When a film of Ba2TiO4(10-1) (P2_1/c) on CuGaS2(110) (I-42d) is calculated with r2SCAN+rVV10 with HSE06 band edges, the valence offset (film less substrate) is -2.85 eV and the conduction offset (film less substrate) is 0.735 eV. When a film of HfO2(10-1) (P2_1/c) on CaZn2As2(10-11) (P-3m1) is calculated with r2SCAN+rVV10 with HSE06 band edges, the valence offset (film less substrate) is -4.05 eV and the conduction offset (film less substrate) is 0.405 eV. When P21/c NdS2(100) on F-43m InP(100) is calculated with r2SCAN+rVV10 with HSE06 band edges (remark: 4f levels left out), the valence offset (film less substrate) is -0.771 eV and the conduction offset (film less substrate) is -1.14 eV. When a film of BN(110) (F-43m) on PdS(101) (P4_2/m) is calculated with r2SCAN+rVV10 with HSE06 band edges, the valence offset (film less substrate) is -1.34 eV and the conduction offset (film less substrate) is 3.57 eV. We ran r2SCAN+rVV10 with HSE06 band edges on a film of BaB2Se6(001) (Cmce) on GaAs(110) (F-43m) and found that its valence offset (film less substrate) is 0.0247 eV and its conduction offset (film less substrate) is 1.31 eV. When a film of CdGeAs2(100) (I-42d) on Sr3As4(110) (Fdd2) is calculated with r2SCAN+rVV10 with HSE06 band edges, the valence offset (film less substrate) is 0.227 eV and the conduction offset (film less substrate) is -0.450 eV. When Fm-3m Rb2S(111) on P3221 SiO2(10-10) is calculated with r2SCAN+rVV10 with HSE06 band edges, the valence offset (film less substrate) is 4.08 eV and the conduction offset (film less substrate) is -0.827 eV. We ran r2SCAN+rVV10 with HSE06 band edges on a film of RuGa2(001) (Fddd) on MgO2H2(0001) (P-3m1) and found that its valence offset (film less substrate) is 2.13 eV and its conduction offset (film less substrate) is -3.82 eV. When a film of RbAu(110) (Pm-3m) on Si(111) (Fd-3m) is calculated with r2SCAN+rVV10 with HSE06 band edges, the valence offset (film less substrate) is 0.236 eV and the conduction offset (film less substrate) is -0.699 eV. When a film of KNdS2(10-14) (R-3m) on Te(10-10) (P3_121) is calculated with r2SCAN+rVV10 with HSE06 band edges (remark: 4f levels left out), the valence offset (film less substrate) is -1.28 eV and the conduction offset (film less substrate) is 1.38 eV. We ran r2SCAN+rVV10 with HSE06 band edges on a film of Si(100) (Fd-3m) on Ba3TiS5(001) (I4/mcm) and found that its valence offset (film less substrate) is 0.590 eV and its conduction offset (film less substrate) is -0.498 eV. When a film of SrMg2As2(10-11) (P-3m1) on SrHBr(001) (P4/nmm) is calculated with r2SCAN+rVV10 with HSE06 band edges, the valence offset (film less substrate) is 3.33 eV and the conduction offset (film less substrate) is 0.415 eV.